DFT results

With r2SCAN meta-GGA, we obtain for Zr2TiGeO8 (P2) a bulk modulus K of 211 GPa. With r2SCAN meta-GGA, we obtain for a Na3AlP2(010) slab (Ibam) a surface energy σ of 0.4 J m⁻².